DFT results

Task: estimate the DFT (r2SCAN) result for orthorhombic Sc14ZrNb (Amm2).
Answer: g(E_F) 0.87 per eV per atom

Q: What does r2SCAN+rVV10 give for MnSbSe4 (C2/m)?
A: The g(E_F) is 0.26 per eV per atom.